Computed values

a-SiO2 terminated by OH at an areal density of 4.1 nm⁻², gain peak (mostly the Si-C stretch of C bonded to two C and Si) in the infrared difference spectrum (after less before, reacting groups only, field normal to the surface, 20 cm-1 line width) of the step O-H* + SiPh(OMe)3 → O-SiPh(OMe)2* + MeOH, 1.5 nm² supercell by r2SCAN+rVV10 (remark: such values missed their lab check in r2SCAN+rVV10; one small patch, and a learned potential made the glass; the product may have lower forms) => harmonic wavenumber 1149 cm-1